Calculated properties

At the r2SCAN level, EuIr2Ge2 (I4/mmm) shows a quadrupole coupling size (Ir) of 17.9 MHz and a highest NQR line (Ir) of 8.95 MHz. According to r2SCAN, SrAu2In5 intermetallic (Immm) has a quadrupole coupling size (Au) of 103 MHz and a highest NQR line (Au) of 55.8 MHz. According to r2SCAN, VPd5Cu2 intermetallic (I4/mmm) has a quadrupole coupling size (Cu) of 1.70 MHz and a highest NQR line (Cu) of 0.866 MHz. According to r²SCAN+rVV10, rubidium mercury beryllium bromide (Rb2HgBe2Br6) (P-1) has a quadrupole coupling size (Hg) of 66.6 MHz and a highest NQR line (Hg) of 35.3 MHz. At the r²SCAN+rVV10 level, rubidium gold selenide (RbAuSe) (Pmma) shows a quadrupole coupling size (Au) of 577 MHz and a highest NQR line (Au) of 297 MHz. According to r2SCAN, calcium osmium oxide (CaOs2O6) (P-31m) has a quadrupole coupling size (Os) of 255 MHz and a highest NQR line (Os) of 127 MHz. According to r2SCAN, La2Rh3Au4 intermetallic (Fmmm) has a quadrupole coupling size (Au) of 278 MHz and a highest NQR line (Au) of 149 MHz. At the r2SCAN level, indium iridium oxide (InIrO4) (I41md) shows a quadrupole coupling size (Ir) of 669 MHz and a highest NQR line (Ir) of 337 MHz. At the r2SCAN level, MgIrAl5 intermetallic (P4/mmm) shows a quadrupole coupling size (Ir) of 292 MHz and a highest NQR line (Ir) of 146 MHz. At the r2SCAN level, MgPd4Au intermetallic (Cmmm) shows a quadrupole coupling size (Au) of 172 MHz and a highest NQR line (Au) of 86.8 MHz. At the r2SCAN level, HfIr intermetallic (P21/m) shows a quadrupole coupling size (Ir) of 144 MHz and a highest NQR line (Ir) of 76.6 MHz. According to r2SCAN, Mg2Ir2Ge (Immm) has a quadrupole coupling size (Ir) of 720 MHz and a highest NQR line (Ir) of 360 MHz. At the r2SCAN level, La4RuIr2 intermetallic (C2/m) shows a quadrupole coupling size (Ir) of 638 MHz and a highest NQR line (Ir) of 340 MHz. At the r2SCAN level, SrIrPdGa2 intermetallic (P4/nmm) shows a quadrupole coupling size (Ir) of 198 MHz and a highest NQR line (Ir) of 99.2 MHz. According to r2SCAN, LaY2Mg (P4mm) has a quadrupole coupling size (Mg) of 0.588 MHz and a highest NQR line (Mg) of 0.172 MHz. At the r2SCAN level, CsOsC3O3Cl3 (P21/c) shows a quadrupole coupling size (Os) of 139 MHz and a highest NQR line (Os) of 70.0 MHz. At the r²SCAN+U level, copper mercury fluoride (CuHgF4) (I4/mcm) shows a quadrupole coupling size (Hg) of 35.9 MHz and a highest NQR line (Hg) of 18.0 MHz. According to r2SCAN, hafnium gold silicide (HfAuSi) (Pnma) has a quadrupole coupling size (Au) of 147 MHz and a highest NQR line (Au) of 75.4 MHz. According to r²SCAN+rVV10, magnesium mercury bromide (MgHgBr2) (R-3m) has a quadrupole coupling size (Hg) of 30.3 MHz and a highest NQR line (Hg) of 15.1 MHz. According to r²SCAN+rVV10, strontium calcium nitride (Sr7CaN3) (P3m1) has a quadrupole coupling size (N) of 0.227 MHz and a highest NQR line (N) of 0.223 MHz. At the r2SCAN level, SrMg8Ir4 intermetallic (I4/mmm) shows a quadrupole coupling size (Ir) of 811 MHz and a highest NQR line (Ir) of 409 MHz. According to r2SCAN, manganese iridium germanide (Mn3IrGe) (P213) has a quadrupole coupling size (Ir) of 134 MHz and a highest NQR line (Ir) of 76.2 MHz. According to r²SCAN+rVV10, sodium mercury indium sulfide (NaHg2InS4) (I-42m) has a quadrupole coupling size (Hg) of 66.6 MHz and a highest NQR line (Hg) of 33.3 MHz. According to r2SCAN, MgRh4Ir intermetallic (C2/m) has a quadrupole coupling size (Ir) of 76.1 MHz and a highest NQR line (Ir) of 39.8 MHz. At the r2SCAN level, Hg3HfSe2F6 (P-3m1) shows a quadrupole coupling size (Hf) of 426 MHz and a highest NQR line (Hf) of 91.4 MHz. According to r²SCAN+rVV10, rubidium gold iodide (RbAuI2) (R-3m) has a quadrupole coupling size (Au) of 514 MHz and a highest NQR line (Au) of 257 MHz. According to r2SCAN, Ir2NbGa (P4/mmm) has a quadrupole coupling size (Nb) of 2.12 MHz and a highest NQR line (Nb) of 0.353 MHz. According to r2SCAN, BaRuV2O8 (C2/m) has a quadrupole coupling size (Ru) of 158 MHz, a highest NQR line (Ru) of 47.0 MHz, a field gradient Vzz (V) of 1.30 ×10²¹ V/m², a field gradient's asymmetry (V) of 0.18, a quadrupole coupling size (V) of 1.64 MHz and a highest NQR line (V) of 0.350 MHz. At the r2SCAN level, MgRh14Ir intermetallic (P4/mmm) shows a quadrupole coupling size (Ir) of 40.3 MHz and a highest NQR line (Ir) of 20.2 MHz. According to r²SCAN+rVV10, strontium gold bismuth antimonide (Sr4AuBi2Sb2) (C2/m) has a quadrupole coupling size (Au) of 787 MHz and a highest NQR line (Au) of 396 MHz. At the r2SCAN level, B19 TiAu (Pmma) shows a quadrupole coupling size (Au) of 196 MHz and a highest NQR line (Au) of 98.5 MHz. At the r2SCAN level, Ca4CuAu intermetallic (C2/c) shows a quadrupole coupling size (Au) of 184 MHz and a highest NQR line (Au) of 92.2 MHz.